[DFT (PBEsol)] Cl at a Si site of the [001] Σ5 (310) symmetric tilt grain boundary in C1 (CaF2-type) CoSi2, areal solute density 1/0.89 nm⁻² (remark: not checked against measurements): segregation energy from a substitutional site in bulk CoSi2 (negative if bound) (most stable site) = -2.03 eV